Simulation summary

Task: estimate the r2SCAN ΔSCF result for an O atom (neighbours Ga at 1.84 Å (which has 4 O), Zn at 1.93 Å (4 O), Zn at 2.04 Å (4 O); 2.97 Å from the defect) at an O vacancy holding one H (charge -1; as H on metal; the missing O was bonded to 1 Ga and 3 Zn; nearest metals Zn at 1.6 Å, Zn at 1.8 Å, Ga at 1.9 Å, Zn at 2.0 Å and In at 3.4 Å) in InGaZnO4 (amorphous) (remark: not checked against measurements; a learned potential made the glass; metals trap two of the electrons, and in HSE06 such forms are almost never as stable as charge +1; without the cell's charged background, about 0.2 eV higher per unit of positive charge).
Answer: ΔBE(O 1s) relative to the O mean in the defect-free film -0.30 eV

Task: estimate the HSE06 ΔSCF on r2SCAN geometries result for an O atom (neighbours In at 2.05 Å (which has 6 O), In at 2.10 Å (5 O), In at 2.10 Å (5 O); 2.07 Å from the defect) at an O vacancy (charge +2; the missing O was bonded to 3 In; nearest metals In at 1.8 Å, In at 2.4 Å, In at 2.5 Å, In at 3.2 Å and In at 3.3 Å) in amorphous 10:1:1 indium-gallium-zinc oxide (remark: not checked against measurements; a learned potential made the glass; without the cell's charged background, about 0.2 eV higher per unit of positive charge).
Answer: ΔBE(O 1s) relative to the O mean in the defect-free film 0.49 eV

Task: estimate the HSE06 ΔSCF on r2SCAN geometries result for an O atom (neighbours In at 2.03 Å (which has 5 O), In at 2.07 Å (5 O), In at 2.13 Å (5 O); 3.86 Å from the defect) at an O vacancy with one H 2.3 Å away (charge -1; as H on metal; the missing O was bonded to 1 In and 2 Zn; the metals nearest to the vacant site are Zn at 1.5 Å, Zn at 1.6 Å, In at 1.8 Å, In at 3.0 Å and In at 3.7 Å) in a-InZnO (In:Zn = 5:1) (remark: not checked against measurements; a learned potential made the glass; it may ionize in a larger cell; metals trap two of the electrons, and in HSE06 such forms are almost never as stable as charge +1; without the cell's charged background, about 0.2 eV higher per unit of positive charge).
Answer: ΔBE(O 1s) relative to the O mean in the defect-free film -0.04 eV

Task: estimate the PBEsol ΔSCF on r2SCAN+rVV10 geometries result for an O atom (in C2H6O2Sb; bonded to H and Sb; accepting an H bond from O, donating an H bond to O) of the adsorbed product of the step O-Sb(OEt)2* + H2O → O-Sb(OH)(OEt)* + EtOH (earlier: Sb(OEt)3 binds at O-H and loses OEt as EtOH) on (101) surface of α-cristobalite SiO2 with a single-silanol density of 4.9 nm⁻² (coverage 0.61 per nm²) (remark: not checked against measurements; the product may have lower forms; less sure, as electrons probably drifted into a level that the hole pulls down).
Answer: O 1s binding energy shift relative to O bonded to 2 H in gas-phase H2O -2.06 eV

Q: What does HSE06 ΔSCF give for an added O atom (bonded to 1 O at 1.47 Å, 1 Al at 1.89 Å and 1 Ga at 2.13 Å; 0.9 Å into the amorphous InGa3Zn2O8 from the interface) at interstitial O (charge 0; 0.9 Å into the amorphous InGa3Zn2O8 from the interface) in a stack of amorphous InGa3Zn2O8 capped with amorphous Al2O3 (remark: atoms' shifts narrowly missed their lab check; one small model of the interface)?
A: The O 1s chemical shift from the average binding energy in the bulk-like region of the amorphous InGa3Zn2O8 in the absence of the defect is 1.77 eV.

Task: estimate the RPBE ΔSCF on r2SCAN+rVV10 geometries result for an O atom (bonded to C, and to Ru of the surface; one of 2 alike) of intact adsorbed Co(CO)3(NO) on clean Ru(0001) surface (coverage 0.99 per nm²) (remark: not checked against measurements; partly dissociated, with a bond stretched by over 18%).
Answer: ΔBE(O 1s) vs. O bonded to C in Co(CO)3(NO)(g) (adsorbate-free surface work function Φ added) -3.96 eV

Task: estimate the PBEsol ΔSCF on r2SCAN+rVV10 geometries result for an O atom (in CHO2; bonded to C, and to Zn of the surface) of reacted HCOOH (split into CHO2 (on Zn) and H (on O)) on hydroxylated wurtzite ZnO(10-10) with 3.0 on-top OH, 3.0 μ-OH and 3.0 H2O per square nanometre (coverage 0.75 per nm²) (remark: not checked against measurements; other products may be lower).
Answer: O 1s binding energy minus that of O bonded to C in gaseous HCOOH -2.42 eV

Q: What does HSE06 ΔSCF give for an O atom (bonded to 3 Hf at 2.04 to 2.31 Å; 5.0 Å from the defect's centre; 4.2 Å into the amorphous HfO2 from the interface) at an O vacancy (charge 0; 0.4 Å into the amorphous HfO2 from the interface) in a stack of amorphous HfO2 on amorphous In3GaZn2O8 (remark: atoms' shifts narrowly missed their lab check; one small model of the interface)?
A: The O 1s chemical shift from the average binding energy in the bulk-like region of the amorphous HfO2 in the absence of the defect is -0.16 eV.

Task: estimate the LAK ΔSCF on r2SCAN geometries result for an O atom (neighbours Ga at 1.83 Å (which has 4 O), Zn at 1.95 Å (4 O), Zn at 1.96 Å (4 O); 3.17 Å from the defect) at an O vacancy holding one H (charge -1; as H on metal; the missing O was bonded to 2 Ga and 1 Zn; nearest metals Ga at 1.8 Å, Ga at 1.8 Å, Zn at 2.4 Å, Zn at 3.0 Å and Zn at 3.3 Å) in amorphous Ga-Zn oxide (Ga:Zn = 1:1) (remark: not checked against measurements; a learned potential made the glass; metals trap two of the electrons; without the cell's charged background, about 0.2 eV higher per unit of positive charge).
Answer: ΔBE(O 1s) relative to the O mean in the defect-free film -0.56 eV

Q: What does r2SCAN ΔSCF give for an O atom (neighbours Ga at 1.86 Å (which has 5 O), Zn at 1.87 Å (4 O), Zn at 1.91 Å (4 O); 2.98 Å from the defect) at an O vacancy (charge +2; the missing O was bonded to 1 Ga and 3 Zn; nearest metals Zn at 1.7 Å, Ga at 2.3 Å, Ga at 2.6 Å, Zn at 2.8 Å and Zn at 2.8 Å) in amorphous 1:3:6 indium-gallium-zinc oxide (remark: not checked against measurements; a learned potential made the glass; includes a lasting rearrangement of the glass; without the cell's charged background, about 0.2 eV higher per unit of positive charge)?
A: The ΔBE(O 1s) relative to the O mean in the defect-free film is -0.44 eV.

Q: What does HSE06 ΔSCF on r2SCAN geometries give for an O atom (neighbours Zn at 1.93 Å (which has 4 O), In at 2.13 Å (6 O), In at 2.20 Å (5 O); 2.59 Å from the defect) at interstitial H (charge -1; as H on metal; nearest metals In at 1.9 Å, In at 2.1 Å, Zn at 2.7 Å, Zn at 2.9 Å and In at 3.1 Å) in amorphous 5:1:6 indium-gallium-zinc oxide (remark: not checked against measurements; a learned potential made the glass; usually not the lowest form at this charge; without the cell's charged background, about 0.2 eV higher per unit of positive charge)?
A: The ΔBE(O 1s) relative to the O mean in the defect-free film is -0.95 eV.

Q: What does r2SCAN ΔSCF on r2SCAN+rVV10 geometries give for an O atom (in Cl3HMoO; bonded to H and Mo, and to Hf of the surface) of the adsorbed product of the step O-MoCl4* + H2O → O-MoCl3(OH)* + HCl (earlier: MoCl5 binds at O-H and loses Cl as HCl) on OH-terminated m-HfO2(-111) (terminal OH: 2.3 nm⁻², bridging OH: 2.3 nm⁻²) (coverage 0.76 per nm²) (remark: not checked against measurements; the product may have lower forms)?
A: The O 1s binding energy shift relative to O bonded to 2 H in gas-phase H2O is -3.05 eV, the initial-state contribution to the oxygen 1s chemical shift from oxygen with 2 bonded hydrogen neighbours in H2O vapour is 0.36 eV and the screening contribution to the O 1s binding energy shift with respect to O bound to 2 H atoms in gaseous H2O is -3.41 eV.

Q: What does LAK ΔSCF on r2SCAN geometries give for an O atom (neighbours Zn at 1.97 Å (which has 4 O), In at 2.04 Å (6 O), In at 2.09 Å (5 O)) in amorphous 2:1:2 indium-gallium-zinc oxide (defect-free, quenched sample 6) (remark: not checked against measurements; a learned potential made the glass)?
A: The ΔBE(O 1s) relative to the O mean in the defect-free film is -0.76 eV.

Q: What does r2SCAN ΔSCF give for an O atom (neighbours In at 2.05 Å (which has 5 O), Zn at 2.16 Å (5 O), In at 2.28 Å (6 O), In at 2.29 Å (6 O)) in amorphous 2:1:3 indium-gallium-zinc oxide (defect-free, quenched sample 6) (remark: not checked against measurements; a learned potential made the glass)?
A: The ΔBE(O 1s) relative to the O mean in the defect-free film is -0.57 eV.

Task: estimate the HSE06 ΔSCF on r2SCAN geometries result for an O atom (of a hydroxyl; neighbours Zn at 2.04 Å (which has 4 O), Zn at 2.14 Å (5 O), In at 2.21 Å (6 O); H at 1.015 Å; 1.01 Å from the defect) at interstitial H (charge -1; as a hydroxyl; nearest metals Zn at 2.3 Å, Zn at 2.5 Å, Zn at 2.7 Å, In at 2.7 Å and In at 2.7 Å) in a-InZnO (In:Zn = 1:3) (remark: a learned potential made the glass; it may ionize in a larger cell; metals trap two of the electrons, and in HSE06 such forms are almost never as stable as charge +1; without the cell's charged background, about 0.2 eV higher per unit of positive charge).
Answer: ΔBE(O 1s) relative to the O mean in the defect-free film 0.84 eV

Q: What does r2SCAN ΔSCF on HSE06 geometries give for an O atom (bonded to 2 Si at 1.60 to 1.63 Å with an angle of 143°; 2.6 Å from the defect's centre; 1.3 Å into the Si0.5Ge0.5 from the interface) at interstitial H (charge +1; 1.8 Å into the Si0.5Ge0.5 from the interface) in a stack of SiO2-capped Si0.5Ge0.5(001) pseudomorphically strained to silicon (remark: atoms' shifts narrowly missed their lab check; one small model of the interface; the alloy is an ordered stand-in; includes a wider rearrangement of the stack; includes this model's interface dipole)?
A: The O 1s chemical shift from the average binding energy in the bulk-like region of the amorphous SiO2 in the absence of the defect is -0.81 eV.